non-crystalline In–Ga–Zn oxide with [In]:[Ga]:[Zn] = 2:3:1, Ga atom (bonded to 4 O; 3.04 Å from the defect) at interstitial H (charge -1; as a hydroxyl; nearest metals Zn at 2.4 Å, Ga at 2.6 Å, In at 2.7 Å, In at 2.8 Å and Ga at 3.0 Å) by r2SCAN meta-GGA (remark: such values missed their lab check; a learned potential made the glass; it may ionize in a larger cell; metals trap two of the electrons, and in HSE06 such forms are almost never as stable as charge +1) -> ⁷¹Ga NMR quadrupolar coupling parameter C_Q 24.1 MHz, EFG asymmetry parameter η 0.65
non-crystalline In–Ga–Zn oxide with [In]:[Ga]:[Zn] = 1:3:6, Ga atom (bonded to 4 O; 3.65 Å from the defect) at an O vacancy holding two H (charge 0; as two H on metals; the missing O was bonded to 1 Ga and 3 Zn; nearest metals Ga at 1.6 Å, Zn at 2.1 Å, Zn at 2.2 Å, Zn at 2.7 Å and Zn at 3.4 Å) by HSE06 on r²SCAN geometries (remark: such values missed their lab check; a learned potential made the glass; the sign means little, as η is near 1) -> ⁷¹Ga NMR quadrupolar coupling parameter C_Q -20.7 MHz
amorphous In-Ga oxide (In:Ga = 1:2), Ga atom (bonded to 5 O; 2.32 Å from the defect) at an O vacancy with two H 3.5 and 4.1 Å away (charge 0; as two H on metals; the missing O was bonded to 1 In and 2 Ga; the metals nearest to the vacant site are Ga at 2.0 Å, In at 2.0 Å, Ga at 2.3 Å, In at 3.0 Å and In at 3.5 Å) by HSE06 on r²SCAN geometries (remark: such values missed their lab check; a learned potential made the glass) -> ⁷¹Ga NMR quadrupolar coupling parameter C_Q -21.1 MHz
amorphous indium-gallium oxide (1:5 In:Ga), Ga atom (with a share of the trapped electrons; neighbours O at 1.89, 1.91 and 2.03 Å; nearest metal Ga at 2.44 Å; 2.77 Å from the defect) at interstitial H (charge -1; as a hydroxyl; nearest metals Ga at 2.2 Å, In at 2.6 Å, Ga at 2.8 Å, Ga at 2.8 Å and Ga at 3.1 Å) by HSE06 on r²SCAN geometries (remark: such values missed their lab check; a learned potential made the glass; metals trap two of the electrons, and in HSE06 such forms are almost never as stable as charge +1; includes a lasting rearrangement of the glass) -> ⁷¹Ga NMR quadrupolar coupling parameter C_Q 29.7 MHz, EFG asymmetry parameter η 0.59
amorphous gallium-zinc oxide (1:2 Ga:Zn), Ga atom (bonded to 4 O at 1.81 to 1.91 Å), no defects, quench #3 by r²SCAN with semicore states (remark: such values missed their lab check; a learned potential made the glass) -> ⁷¹Ga NMR quadrupolar coupling parameter C_Q -23.3 MHz
amorphous gallium-zinc oxide (5:1 Ga:Zn), Ga atom (bonded to 4 O; to 5 O without the defect; 3.95 Å from the defect) at an O vacancy (charge 0; the missing O was bonded to 2 Ga and 1 Zn; nearest metals Ga at 1.3 Å, Zn at 1.8 Å, Ga at 2.4 Å, Ga at 2.9 Å and Zn at 3.5 Å) by HSE06 on r²SCAN geometries (remark: such values missed their lab check; a learned potential made the glass) -> ⁷¹Ga NMR quadrupolar coupling parameter C_Q 38.1 MHz
a-Ga2O3, Ga atom (neighbours O at 1.85, 1.87 and 1.91 Å; H at 1.54 Å; nearest metal Ga at 3.02 Å; 1.54 Å from the defect) at interstitial H (charge -1; as H on metal; nearest metals Ga at 1.5 Å, Ga at 2.2 Å, Ga at 2.7 Å, Ga at 2.8 Å and Ga at 2.9 Å) by HSE06 on r²SCAN geometries (remark: such values missed their lab check; a learned potential made the glass; usually not the lowest form at this charge) -> ⁷¹Ga NMR quadrupolar coupling parameter C_Q 23.8 MHz, EFG asymmetry parameter η 0.82
non-crystalline In–Ga–Zn oxide with [In]:[Ga]:[Zn] = 1:2:1, Ga atom (bonded to 4 O; 3.61 Å from the defect) at an O vacancy (charge 0; the missing O was bonded to 1 In and 2 Ga; nearest metals Ga at 1.5 Å, Ga at 1.8 Å, In at 2.9 Å, In at 2.9 Å and Zn at 3.2 Å) by LAK on r²SCAN geometries (remark: such values missed their lab check; a learned potential made the glass) -> ⁷¹Ga NMR quadrupolar coupling parameter C_Q 16.2 MHz
amorphous In-Ga-Zn oxide (In:Ga:Zn = 2:1:3), Ga atom (bonded to 4 O; 3.72 Å from the defect) at an O vacancy (charge +2; the missing O was bonded to 3 In and 1 Zn; nearest metals In at 2.3 Å, In at 2.3 Å, In at 2.4 Å, Zn at 2.8 Å and Zn at 3.3 Å) by LAK on r²SCAN geometries (remark: such values missed their lab check; a learned potential made the glass) -> ⁷¹Ga NMR quadrupolar coupling parameter C_Q -11.4 MHz
non-crystalline In–Ga–Zn oxide with [In]:[Ga]:[Zn] = 1:3:2, Ga atom (bonded to 5 O; to 4 O without the defect; 3.92 Å from the defect) at an O vacancy with one H 2.1 Å away (charge -1; as H on metal; the missing O was bonded to 1 In, 1 Ga and 1 Zn; the metals nearest to the vacant site are Zn at 1.5 Å, Ga at 1.6 Å, In at 2.4 Å, Ga at 3.1 Å and Zn at 3.3 Å) by r2SCAN meta-GGA (remark: such values missed their lab check; a learned potential made the glass; the structure isn't a minimum in HSE06; metals trap two of the electrons, and in HSE06 such forms are almost never as stable as charge +1; the sign means little, as η is near 1) -> ⁷¹Ga NMR quadrupolar coupling parameter C_Q 8.9 MHz, EFG asymmetry parameter η 0.91
amorphous indium-gallium oxide (2:1 In:Ga), Ga atom (bonded to 4 O; 2.08 Å from the defect) at an O vacancy (charge +2; the missing O was bonded to 2 In and 2 Ga; nearest metals In at 1.8 Å, Ga at 2.1 Å, In at 2.2 Å, Ga at 2.6 Å and Ga at 3.4 Å) by HSE06 on r²SCAN geometries (remark: such values missed their lab check; a learned potential made the glass; includes a lasting rearrangement of the glass; the sign means little, as η is near 1) -> ⁷¹Ga NMR quadrupolar coupling parameter C_Q 21.9 MHz
non-crystalline In–Ga–Zn oxide with [In]:[Ga]:[Zn] = 1:1:4, Ga atom (bonded to 4 O; 3.71 Å from the defect) at interstitial H (charge +1; as a hydroxyl; nearest metals Zn at 2.4 Å, Zn at 2.4 Å, Zn at 2.4 Å, Zn at 2.6 Å and In at 2.7 Å) by r2SCAN meta-GGA (remark: such values missed their lab check; a learned potential made the glass; includes a lasting rearrangement of the glass) -> ⁷¹Ga NMR quadrupolar coupling parameter C_Q -13.2 MHz, EFG asymmetry parameter η 0.60